Computed values

Calculations on Sc replacing Zr (ScZr) in WC-type zirconium monotelluride (1-in-18 replacement) with PBEsol yield a density of states within about 0.4 eV of the Fermi level of 0.341 states/eV per atom.
With HSE06, we obtain for monoclinic ordered Sc₃Hf₀.₅Ti₁.₅N₄ (Cm, no. 8) a density of states within about 0.4 eV of the Fermi level of 0.269 states/eV per atom and an energy of mixing from Sc3Hf2N4 and Sc3Ti2N4 in the R-3m structure of 6.558 meV/atom.
With PBEsol, we obtain for the (100) face of orthorhombic copper germanium sulphide (Cu₂GeS₃) (Imm2, no. 44) (3.7 Å thick) an electron affinity of 4.21 eV.
Calculations on the (0001) face of rhombohedral Mg₂Sc₂Ag₃ (R3̄m, no. 166) (7.1 Å thick) with PET-OMat-S (machine-learned potential) yield a surface energy of 0.67 J/m2.
Calculations on rhombohedral Sr₂La₂CoTe₂O₁₂ (R3̄, no. 148) with HSE06 (remark: doubtful: two programs disagree under PBEsol) yield a calculated band gap of 4.01 eV.
Calculations on orthorhombic CrCo₅ (Amm2, no. 38) with MACE-MPA-0 (machine-learned potential) yield a volume of 10.8 Å³/atom.
Calculations on tetragonal TiTa₄W₅ (P4/mmm, no. 123) with GAM (remark: doubtful: it includes the strain energy of another functional's geometry) yield a formation energy of 0.00 eV/atom.
Calculations on monoclinic GaAlSe₃ (C2/m, no. 12) with HSE06+D3(BJ) yield a mean electron effective mass of 0.20 m_e.
With PBEsol, we obtain for a neutral Ir-on-Si antisite defect (IrSi) in orthorhombic TaIrSi (Pnma, no. 62) (24-atom supercell) a density of states within about 0.4 eV of the Fermi level of 0.398 states/eV per atom.
Calculations on Sn replacing Nb (SnNb) in cubic strontium aluminum niobate (Sr₂AlNbO₆) (Fm3̄m, no. 225) (1-in-4 replacement) with HSE06 (remark: doubtful: it includes the strain energy of another functional's geometry) yield a substitution energy of 7.30 eV.
With AM05, we obtain for Hf replacing Pt (HfPt) in tetragonal diplatinum silicide (1-in-16 replacement) a density of states within about 0.4 eV of the Fermi level of 0.387 states/eV per atom.
With SOGGA, we obtain for the (112̄0) face of rhombohedral SrIn₂P₂ (R3̄m, no. 166) (6.1 Å thick) (remark: doubtful: it includes the strain energy of another functional's geometry) a surface energy of 0.86 J/m2.
Calculations on tetragonal La₉AlSn₂ (P4/mmm, no. 123) with vdW-DF3-opt1 yield a density of states within about 0.4 eV of the Fermi level of 1.247 states/eV per atom.
With BEEF-vdW, we obtain for a sheet of Zr2NbSe6 (C2/m) (1 layer) (remark: doubtful: it includes the strain energy of another functional's geometry) a formation energy of -1.07 eV/atom.
With HSE06, we obtain for the (101̄1) face of rhombohedral W₇Cr₆ (R3̄m, no. 166) (4.1 Å thick) (remark: doubtful: it includes the strain energy of another functional's geometry) a surface energy of 2.63 J/m2.
Calculations on the (110) face of tetragonal Y₅ScCu₄ (P4/mmm, no. 123) (4.8 Å thick) with r2SCAN yield a mean distance to the nearest neighbour of 2.764 Å, a distance between the film's outermost nuclei of 2.550 Å and a shortest distance between two atoms of 2.729 Å.
Calculations on Bi4Ta2O11 (P-1) with r²SCAN+D3(BJ) yield a calculated widest gap near the Fermi level of 3.257 eV and a calculated gap between filled and empty levels of 3.257 eV.
With r²SCAN+D3(BJ), we obtain for the (100) face of tetragonal Rh₈Cu (I4/mmm, no. 139) (8.0 Å thick) a density of states within about 0.2 eV of the Fermi level of 1.587 states/eV per atom.
Calculations on the (100) face of tetragonal Sr₂MnO₃Cl (P4/nmm, no. 129) (9.6 Å thick) with LDA yield a work function of 3.27 eV.
Calculations on V4HfTiO10 (Amm2) with r2SCAN yield a largest spin moment on one atom of 1.608 μB.
Calculations on F substituting for O in CrSnO2 (R-3m) (1 in 14) with r2SCAN yield a substitution energy of 0.00 eV.
With SOGGA, we obtain for orthorhombic W₂MoCo₃ (Pmm2, no. 25) (remark: doubtful: it includes the strain energy of another functional's geometry) a formation energy of 0.14 eV/atom.
With PBEsol+DMFT, we obtain for the (100) face of tetragonal TiIn₃ (I4/mmm, no. 139) (4.2 Å thick) a largest lasting moment of a d shell in the paramagnet of 0.800 μB, a largest instantaneous moment of a d shell of 1.859 μB and a mass enhancement of the quasiparticles of 1.465.
With LDA, we obtain for the (100) face of tetragonal Cu₈Sn (I4/mmm, no. 139) (7.8 Å thick) a work function of 4.86 eV.